hybrid DFT (HSE06) predicts that Na3Li3Sb2 [P-3m1] has a computed minimum direct band gap of 1.48 eV.
hybrid DFT (HSE06) predicts that LuIn3O6 [P-3, trigonal] has a computed minimum direct band gap of 2.88 eV and a computed E_g (with SOC) of 2.84 eV.